DFT results

Ti₈C₂N (C2/m) was studied in LDA (VWN), where its DOS within ~0.4 eV of EF equals 0.945 states/eV per atom.

Sn-site Ga (next to 3 S and 3 Se) in V₂Sn₂S₅Se₃ (Pm) (1 in 4) was studied in rVV10 (remark: doubtful: the cells may differ in a second way, such as a distortion that only some of them made, so their differences needn't come from the stated change), where its DOS within ~0.4 eV of EF equals 0.522 states/eV per atom, its near-EF spin polarization equals 43.28 %, its net magnetic moment of the simulation cell (spin only) equals 2.808 Bohr magnetons and its largest on-site spin moment equals 0.892 Bohr magnetons.

The (001) face of Hf₂CrN₃ (Immm) (9.2 Å film) was studied in PBEsol+DMFT, where its maximum dynamically screened moment of a d shell in the paramagnetic state equals 2.734 Bohr magnetons and its largest instantaneous d-electron local moment equals 3.050 Bohr magnetons.

The (0001) face of Ir₂In₃ (P3̄m1) (5.5 Å film) was studied in WC (remark: doubtful: it includes the strain energy of another functional's geometry), where its specific surface energy equals 1.16 J/m^2.

Within r2SCAN+D3(BJ), Ga₁₁GeSe₆S₆ (P31m) (close pair) is found to have a unit-cell edge length a of 6.374 Å, a lattice parameter c of 31.82 Å and a shortest Ge–Ge distance of 2.843 Å.

Within PET-OMAD-S (machine-learned potential), W₃Mo₂Ge₂Si₈ (C2/m) is found to have a B0 of 204 GPa.

The (010) surface of CaAl2O4 (P21/m) (5.7 Å film) was studied in r2SCAN meta-GGA, where its electron affinity χ equals 1.20 eV.

Within rev-vdW-DF2+SOC, Te-site P in La₂TeH₄ (R3̄m) (25% P) (remark: doubtful: the moment doesn't fit the electron count, so bands are partly filled on this k-mesh) is found to have a net magnetic moment of the simulation cell (spin only) of 0.847 Bohr magnetons, a largest on-site spin moment of 0.224 Bohr magnetons and a maximum on-site orbital magnetic moment (absolute value) of 0.015 Bohr magnetons.

Ti₄N (Pm3̄m) was studied in PET-MAD-S 1.6 (machine-learned potential), where its shear modulus (VRH average) equals 63.97 GPa, its isotropic Young's modulus in the Voigt–Reuss–Hill (VRH) scheme equals 168.9 GPa, its elastic stiffness coefficient c11 equals 238.1 GPa, its elastic stiffness coefficient c12 equals 116.5 GPa, its elastic stiffness coefficient c44 equals 66.16 GPa and its Poisson's ratio (Hill) equals 0.321.

Within DFT (PBEsol), a neutral Na monovacancy in NaLi₄NBr₂ (R3̄m) (32-atom cell) (remark: doubtful: the moment doesn't fit the electron count, so bands are partly filled on this k-mesh) is found to have a net magnetic moment of the simulation cell (spin only) of 0.556 Bohr magnetons and a largest on-site spin moment of 0.120 Bohr magnetons.

Within N12-SX, Zr₃Nb₃Au₂ (R32) is found to have a calculated electronic band gap of 0.00 eV.

The (100) face of Cd₅Se₂Te₃ (Imm2) (4.5 Å film) was studied in PBEsol+D3(BJ), where its electron affinity χ equals 3.42 eV.

The (112̄0) face of Sc₂SeS (R3m) (5.5 Å film) was studied in r2SCAN+rVV10, where its work function φ equals 3.30 eV.

Within r2SCAN+SOC, the (010) surface of Ag5BiTe6 (C2/m) (18.6 Å film) (remark: doubtful: it includes the strain energy of another functional's geometry) is found to have a specific surface energy of 0.41 J/m^2.

The (110) face of SrSc₄Ni₅ (P4/mmm) (9.0 Å film) was studied in DFT (PBEsol), where its work function φ equals 3.14 eV.

Ta-site Sc (12-fold site) in Ta₃B₂ (P4/mbm) (1 in 18) was studied in BEEF-vdW, where its DOS within ~0.4 eV of EF equals 0.351 states/eV per atom.

Within optB88-vdW, Ta-site Ti (site 1 of 2) in 6R-TaSe₂ (1 in 8) (remark: doubtful: the cells may differ in a second way, such as a distortion that only some of them made, so their differences needn't come from the stated change) is found to have a DOS within ~0.4 eV of EF of 0.566 states/eV per atom.

Within r2SCAN+rVV10, Al substituting for Pb in PbSnS2 (P21/c) (1 in 8) is found to have a unit-cell edge length a of 5.930 Å, a lattice constant b of 11.55 Å, a lattice parameter c of 5.919 Å, an avg. dopant–NN distance (6 neighbors) of 2.732 Å and a volumetric strain based on volume per atom of -0.478 %.

The (101) face of Au₅Ag₄Ge (P4/mmm) (5.7 Å film) was studied in DFT (PBEsol), where its work function φ equals 4.84 eV.

The (11-20) surface of PbSn2S3 (P-3m1) (6.1 Å film) was studied in DFT (PBEsol), where its specific surface energy equals 0.56 J/m^2.

Hf₅Ru₄Ni (P4/mmm) was studied in r2SCAN+rVV10, where its DOS within ~0.2 eV of EF equals 0.559 states/eV per atom.

Neutral H in an interstitial position in MgZnGa₂Al₂O₈ (Imm2) (28-atom cell) was studied in TASK, where its net magnetic moment of the simulation cell (spin only) equals 1 Bohr magnetons and its largest on-site spin moment equals 0.342 Bohr magnetons.

Within MS0, the (112̄0) face of B₅P₂AsSb₂ (R3m) (6.9 Å film) is found to have an ionization energy of 5.35 eV.

Within HSE06+D3(BJ), an ultrathin sheet of V₂O₅ (P2₁/c) (1 layer) is found to have an ionization energy of 9.95 eV.

CaTi2Ga4 (I4/mmm) was studied in HSE06 hybrid DFT, where its E_form equals -0.46 eV atom⁻¹.

Within r2SCAN meta-GGA, a neutral Sb monovacancy in Sr₃Ca₂Sb₃ (P6₃/mcm) (32-atom cell, from the pure elements) is found to have an E_f of 3.59 eV.

Within r2SCAN meta-GGA, Ir-site Pt (site 1 of 2) in W₂Ir₃Co₃ (Amm2) (1 in 12) is found to have a DOS within ~0.4 eV of EF of 0.547 states/eV per atom, a near-EF spin polarization of 9.77 %, a net magnetic moment of the simulation cell (spin only) of 12.6 Bohr magnetons and a largest on-site spin moment of 1.449 Bohr magnetons.

Within r2SCAN meta-GGA, a neutral Pt monovacancy (12-fold site) in Sc₂Pt₃CuSi₄ (P4̄m2) (40-atom cell) is found to have a DOS within ~0.4 eV of EF of 0.408 states/eV per atom.

A film with its surfaces parallel to the (010) planes of Fe₅Ni (about 15 Å thick ({110} on the underlying cubic axes)) was studied in HSE06 hybrid DFT (remark: not the ground state; doubtful: the result may owe much to the strain of another method's geometry), where its DOS within ~0.2 eV of EF equals 0.323 states/eV per atom, its near-EF spin polarization equals -34.33 % and its largest on-site spin moment equals 3.276 Bohr magnetons.

Within DFT (PBEsol), the (110) surface of Sc4PdAg3 (P4/mmm) (11.8 Å film) (remark: doubtful: the k-mesh, or the interpolation on it, may be too coarse) is found to have a DOS within ~0.2 eV of EF of 0.917 states/eV per atom.

Within DFT (PBEsol), Ti-site Mg in tetragonal perovskite BaTiO₃ (12.5% Mg) (remark: doubtful: the moment doesn't fit the electron count, so bands are partly filled on this k-mesh) is found to have a net magnetic moment of the simulation cell (spin only) of 0.892 Bohr magnetons and a largest on-site spin moment of 0.035 Bohr magnetons.

bcc W was studied in WC, where its DOS within ~0.4 eV of EF equals 0.545 states/eV per atom.